Calculated properties

NiClBr (R3m), sheet, 1 layer / LDA+U / max. atomic spin moment ms 1.661 μ_B
ordered Hf0.5Zr0.5O2 (P2_1, No. 4), (100)-oriented surface, t_film = 10.1 Å / LAK (remark: doubtful: it includes the strain energy of another functional's geometry) / surface energy 2.11 J m-2
MgCdSe2 (Pmn21), (010) surface, 8.5 Å film / PBEsol+D3(BJ) / E_vac − E_CBM 4.11 eV
TiWRuCu (P4mm, No. 99), (110)-oriented surface, t_film = 6.6 Å / r²SCAN / average DOS within approximately ±0.2 eV of the Fermi level 0.944 states/eV per atom
CaCdS2O8 (Amm2, No. 38), (010)-oriented surface, t_film = 6.9 Å / vdW-DF2 (remark: doubtful: it includes the strain energy of another functional's geometry) / surface energy 0.41 J m-2
ordered CdSe0.5Te0.5 (P3m1, No. 156) / LDA / cell volume per atom 30.3 Å3/atom
HfN (P6_3/mmc, No. 194), (10-10)-oriented surface, t_film = 5.4 Å / vdW-DF-C09 / WF 3.41 eV [lab value: HfN (Fm-3m): work function 3.7 eV]
ordered Mo0.5W0.5S2 (P-6m2, No. 187), Cr incorporated on the W sublattice, doped at 1 in 4, biaxially strained by +1.6% in the (0001) plane / rev-vdW-DF2 (remark: doubtful) / substitution energy 0.68 eV
RuCoSi2 (P2_1, No. 4) / optB88-vdW (remark: doubtful: it includes the strain energy of another functional's geometry) / formation energy per atom -0.43 eV atom⁻¹
RuAg2 (Fm-3m, No. 225) / PBE / magnetic moment per atom 0.63 μB per atom
ZnSiN2 (P3m1, No. 156), (11-20)-oriented surface, t_film = 9.2 Å / PET-MAD-S 1.6 (machine-learned potential) / surface energy 1.16 J m-2
ScInSi2O7 (C2, No. 5), N incorporated on the O sublattice (site 3 of 4), with 7.14% nitrogen / PBEsol / unit-cell parameter a 6.598 angstrom / length of lattice vector b 8.606 angstrom / unit-cell parameter c 4.747 angstrom / mean dopant–neighbour distance over the 2 closest atoms 1.679 angstrom / volume change per atom 0.895 %
AuGa, (001)-oriented film, with a thickness of about 13 Å / RPBE / WF 3.96 eV
MoV4Si3 (I4/mcm, No. 140) / PET-MAD-S 1.6 (machine-learned potential) / cell volume per atom 13.3 Å3/atom
NaSrIn3P4 (P-43m, No. 215), neutral P-on-In antisite defect, supercell of 36 atoms / PBE0 / calculated largest gap near EF 0.834 eV / calculated ε(lowest unoccupied) − ε(highest occupied) 0.834 eV
Ta3TiSi8 (C222, No. 21), neutral Ta vacancy defect (10-fold site), supercell of 24 atoms / PBEsol / average DOS within approximately ±0.4 eV of the Fermi level 0.280 states/eV per atom
Ag4BrClI2 (I4mm), sheet, 1 layer / PBE0@PBE (remark: doubtful) / ionization potential 7.54 eV
CdI2-type MgI2, atomically thin sheet, 1-layer / HSE06@PBE / calculated Eg 4.61 eV
ScTaFe2 (Fm-3m, No. 225), Ni incorporated on the Fe sublattice, 1 out of 16 / PBEsol (remark: doubtful: the average over energy may be far from the value at the Fermi level itself, and can even change the other way) / average DOS within approximately ±0.4 eV of the Fermi level 0.541 states/eV per atom
NbWTi2O8 (Immm, No. 71), (001)-oriented surface, t_film = 10.2 Å / PBEsol / surface energy 0.80 J m-2
MnNi2Cl6 (C2/m), sheet, 1 layer / vdW-DF-cx (remark: doubtful: it includes the strain energy of another functional's geometry) / formation energy per atom -0.86 eV atom⁻¹
Ge2SeTe (P21/m), sheet, 1 layer / vdW-DF-cx / ionization potential 4.34 eV
Mg4ZnO5 (C2/m) / PBE (remark: doubtful: it includes the strain energy of another functional's geometry) / formation energy per atom -2.44 eV atom⁻¹
CoPt2Ni3, (100)-oriented film, ~13 Å thick, indexed on the ordered crystal's axes / PBE+rVV10L / average DOS within approximately ±0.2 eV of the Fermi level 1.392 states/eV per atom / spin polarization near the Fermi level -69.64 % / max. atomic spin moment ms 1.971 μ_B